Within r2SCAN meta-GGA, Y2Rh4Ge3 (Cmce) is found to have an interband ε2 (3 eV) of 13 and an interband ε2 (5 eV) of 8.2.
CsLiN2H4S2O6 (P-1, triclinic) was studied in r2SCAN meta-GGA, where its electrons per atom (filled shells, S 3p) equals 1.3, its band centre from the valence band top (filled shells, S 3p) equals -6.21 eV, its electrons per atom (filled shells, O 2p) equals 4.9 and its band centre from the valence band top (filled shells, O 2p) equals -2.64 eV.
RbCrP2Se6S (C2, monoclinic) was studied in HSE06 hybrid DFT, where its calculated least direct gap equals 2.48 eV.
Cu3AsO4 (P-43m, cubic) was studied in r2SCAN meta-GGA, where its states at the Fermi level per eV per atom of its element (Cu 3d) equals 0.55, its states at the Fermi level per eV per atom of its element (As 4s) equals 0.007, its states at the Fermi level per eV per atom of its element (As 4p) equals 0.007 and its states at the Fermi level per eV per atom of its element (O 2p) equals 0.10.
Within r2SCAN+U, Np(SeO3)2 (neptunium(IV) selenite) (P2_1/c, monoclinic) is found to have an electrons per atom (filled shells, Np 6d) of 1.4, a band centre from the valence band top (filled shells, Np 6d) of -4.16 eV, an electrons per atom (filled shells, Np 5f) of 3.6, a band centre from the valence band top (filled shells, Np 5f) of -0.87 eV, an electrons per atom (filled shells, Se 4p) of 2.1 and a band centre from the valence band top (filled shells, Se 4p) of -5.11 eV.
Within r2SCAN+rVV10 shifted to the HSE06 gap, C14H10Li2O6 (P2_1/c, monoclinic) is found to have a calculated onset above band gap of 0.11 eV, an onset of direct absorption at 10 per μm of 1.96 eV, a direct absorption at 589 nm of 11 per μm and an efficiency of an ideal solar cell 0.5 μm thick by direct absorption of 22.5 %.
Hf2TiAlN (P4/mmm, tetragonal) was studied in r2SCAN meta-GGA, where its quadrupole coupling size (Ti) equals 60.5 MHz, its highest NQR line (Ti) equals 13.0 MHz, its field gradient Vzz (Al) equals -0.51 ×10²¹ V/m², its field gradient's asymmetry (Al) equals 0.00, its quadrupole coupling size (Al) equals 1.82 MHz and its highest NQR line (Al) equals 0.547 MHz.
Within r2SCAN meta-GGA, SrGa3CmO7 (Cmm2) is found to have an energy above hull of 3 meV/atom, a cohesive energy of 5.45 eV/atom, a density of 6.44 g/cm³, a net moment of 0.00 μB per formula unit and a formation energy with spin-orbit coupling of -2.611 eV/atom.